[PET-OMAD-S+D3(BJ) (machine-learned potential)] ordered SnSe0.25S1.75 (No. 156): atomic volume = 21.4 Å^3/atom